Simulation summary

Calculations on monoclinic Ba2Mg2BiSbH2 (P21/m) with WC yield a formation energy per atom of -0.80 eV per atom.

With optB88-vdW, we obtain for monoclinic W3Mo2S7Se3 (Cm) a formation energy per atom of -0.94 eV per atom.

With HSE06, we obtain for orthorhombic BeHg2S3 (Cmc21) a formation energy per atom of -0.50 eV per atom.

With LDA, we obtain for monoclinic Be2Zn2Te3S (Cm) (remark: doubtful: it includes the strain energy of another functional's geometry) a formation energy per atom of -0.44 eV per atom.

With r²SCAN, we obtain for monoclinic GaSi2GeC3N (Pm) a formation energy per atom of -0.28 eV per atom.

With GGA-PBEsol, we obtain for monoclinic CuAuBi2Te6 (Cm) a formation energy per atom of -0.04 eV per atom.

Calculations on a nanosheet of orthorhombic ZrSnTe4 (Cmc21) (1L) with r2SCAN+D3(BJ) yield a formation energy per atom of -0.55 eV per atom.

With AM05, we obtain for orthorhombic Hf3Se (Cmcm) (remark: doubtful: it includes the strain energy of another functional's geometry) a formation energy per atom of -0.58 eV per atom.

Calculations on orthorhombic TiTa5W6 (Immm) with r²SCAN yield a formation energy per atom of -0.06 eV per atom.

With SevenNet-0 (machine-learned potential), we obtain for hexagonal KPbP (P63mc) a formation energy per atom of -0.24 eV per atom.

Calculations on hexagonal FeGa2Al6 (P-62m) with MS-B86bl (remark: doubtful: it includes the strain energy of another functional's geometry) yield a formation energy per atom of -0.12 eV per atom.

With vdW-DF3-opt2, we obtain for tetragonal Ba5Zn4Ga (P4/mmm) (remark: doubtful: it includes the strain energy of another functional's geometry) a formation energy per atom of -0.25 eV per atom.

With GGA-PBEsol, we obtain for monoclinic ZnSbTe2Cl (C2/m) a formation energy per atom of -0.36 eV per atom.

With MACE-MPA-0 (machine-learned potential), we obtain for a nanosheet of monoclinic HfTa2Te6 (C2/m) (1L) (remark: doubtful: it includes the strain energy of another functional's geometry) a formation energy per atom of -0.51 eV per atom.

Calculations on rhombohedral KSnF3 (R-3) with HSE06 yield a formation energy per atom of -2.56 eV per atom.

With PET-OMat-S+D3(BJ) (machine-learned potential), we obtain for a nanosheet of monoclinic In3GaTe2Se2 (Pm) (1L) a formation energy per atom of -0.31 eV per atom.